rev-vdW-DF2 gives additional F atom adsorbed on the Si-terminated (112) surface of tetragonal MoSi2 carrying 16.9 preadsorbed F per nm² (slab cell with a surface area of 1.24 nm²) (remark: the surface itself rearranges; the layer has a lower arrangement that the search missed; may include a further rebuilding of the surface) a net Bader charge of the adsorbate of -0.83 e, an adsorbate-induced work function change of 0.19 eV and a harmonic ν_max of the adsorbate of 688 cm⁻¹.